formula; space group; theory; E_f [eV atom⁻¹]
YLaC4; Cmmm; HSE06 hybrid DFT; -0.23
LaCsSeTe; R3m; r2SCAN meta-GGA; -1.93